Calculated properties

| Compound | System | Theory | Remark | lg(r_net / s⁻¹) per site, competing pathways excluded, T = 150 °C | lg(r_net / s⁻¹) per site, competing pathways excluded, T = 250 °C | lg(r_net / s⁻¹) per site, competing pathways excluded, T = 350 °C |
|---|---|---|---|---|---|---|
| a-SiO2 slab with 4.1 surface OH per nm² | reaction O-H* + Hf(OtBu)4 → O-Hf(OtBu)3* + tBuOH (Hf(OtBu)4 = tetrakis(tert-butoxo)hafnium) at a full inhibitor layer of trimethoxy(propyl)silane (bound by Si(nPr)(OMe)3 + H* → SiC5H13O2* + CH4O; 2.8 per nm²), 1.45 nm² cell, gas at 10 Pa | transition-state theory on ωB97M-V//r2SCAN+rVV10 | not checked against measurements; from a constrained structure, not a true saddle; one patch of a glass that a learned potential made; the final products' energy is unknown; the slab has a lower form; with estimated vibrations | -47.5 | -40.0 | -34.9 |